Cu1 Na7 O24 Sb4 Ta4(001) (P-4) by r²SCAN -> surface energy per unit area 1.10 J m⁻²
CsRb2LuNb2O8 (P-3m1), (0001) surface by r²SCAN -> surface energy per unit area 0.37 J m⁻²